Calculated properties

Formula  Space group  System  Method  Remark  Result  expt.
AlAu2SnY  P4/nmm  -  DFT-LDA  -  calculated bandgap energy 0.00 eV  -
BaSrZr2O6  Pmma  Pmma order with 33% unlike pairs  DFT (r2SCAN)  -  formation energy from the elements -3.64 eV/atom  -
Cd2Hg2SeTe3  Ima2  -  DFT (PBEsol)  -  energy relative to the Amm2 ordering 5.472 meV per atom  -
CdPb5S3Te3  P3m1  -  r2SCAN+rVV10  -  formation energy from the elements -0.57 eV/atom  -
Al2Ir3Ta  P4/mmm  -  hybrid DFT (HSE06)  -  C33 467.7 GPa; C44 159.7 GPa; polycrystalline Poisson's ratio ν (Hill average) 0.264; polycrystalline longitudinal elastic wave velocity vl 5.503 km/s; transverse sound velocity vt of the polycrystalline aggregate 3.116 km/s; Debye characteristic temperature from elastic data 427.4 K  -
RuSc6Se2  P-62m  -  DFT (r2SCAN)  -  volume per atom 20.1 A^3/atom  -
MgS4Ta2  Imm2  -  SevenNet-0 (machine-learned potential)  without LO-TO splitting  highest phonon wavenumber at q = 0 (without LO–TO splitting) 385 cm-1  -
Cd4HgS2Te3  Cm  -  DFT (r2SCAN)  -  effective mass of electrons 0.08 m0  -
AsCuHfSi  P4/nmm  -  hybrid DFT (HSE06)  -  calculated bandgap energy 0.00 eV  -
CdCu2SiTe4  Aem2  -  DFT (r2SCAN)  -  volumetric mass density 5.703 g/cc; mean nearest-neighbour distance 2.571 Å; cell parameter a 8.580 Å; lattice parameter b 8.728 Å; lattice parameter c 12.10 Å; mean distance between the silicon site and the 4 closest atoms 2.597 Å  CdCu2SiTe4 (tetragonal, I-42m): density = 5.8811 g/cm³ (calculated from X-ray cell)
RhCo5Ni4  P3m1  -2.25% biaxial strain in the (0001) plane  DFT (r2SCAN)  -  magnetization M 1.21 Bohr magnetons per atom  -
Au2Se4SiZn  Pmn21  ε_[001] = -2%, uniaxial  DFT (PBEsol)  doubtful  hole effective mass mh* harmonically averaged over directions 0.586 m0  -